A C atom (in a molecule with no bond to the surface; bonded to 2 H, N and C; one of 2 alike) of intact adsorbed SiMe3(NEt2) on am-SiO2 with a surface OH concentration of 4.1 per nm² (coverage 0.69 per nm²) was studied in HSE06 ΔSCF on r2SCAN+rVV10 geometries (remark: its lab check passed, but had no case like this; one small patch, and a learned potential made the glass; the surface is metastable, as it has a lower form; at best metastable, as a reacted form is lower), where its C 1s core-level binding energy (CLBE, from the surface's pre-adsorption vacuum level, aligned to one measured peak) equals 291.53 eV.